DFT results

Compound, System, Functional, Remark, Electron work function [eV]
TaS2, sheet, DFT-PBEsol, -, 5.95
SbVSe4, "two-dimensional crystal, at the lattice parameters of SbNbSe4", DFT-PBE, -, 5.60
MoReSe4, "two-dimensional crystal, biaxially strained in plane by +1%", DFT-PBEsol, -, 4.36
Ni2SeTe, sheet, DFT-HSE06, doubtful: this k-mesh is coarse for a metal, 5.30
FeSe, "sheet, +2% biaxial strain in its plane", DFT-PBEsol, doubtful, 4.49
molybdenum(IV) telluride, two-dimensional crystal, DFT (LDA), -, 4.70
TaMoS4, "sheet, +1% uniaxial strain in its plane, at right angles to a shortest lattice vector", PBE+SOC, -, 5.95
AlTaSe2Te2, two-dimensional crystal, DFT-PBEsol, doubtful, 4.82
WVS2Te2, two-dimensional crystal, DFT-r2SCAN, doubtful, 4.64
VWS2Se2, two-dimensional crystal, DFT-r2SCAN, doubtful, 4.78
Fe2SbPSe6, "two-dimensional crystal, biaxially strained in plane by +3%", revPBE, doubtful, 4.26
TiSnSe4, "sheet, -1.5% biaxial strain in its plane", DFT-PBEsol, -, 5.58
VHfS2Se2, "two-dimensional crystal, uniaxial strain ε_xx = +2%, x ∥ shortest lattice vector", DFT-PBEsol, doubtful, 5.49
SbTe2, "sheet, on the lattice of CoTe2", DFT-PBEsol, -, 4.06
WReSSe3, "sheet, +3% biaxial strain in its plane", DFT-PBEsol, doubtful, 4.17
WPt2Se6, two-dimensional crystal, DFT-PBE, -, 4.45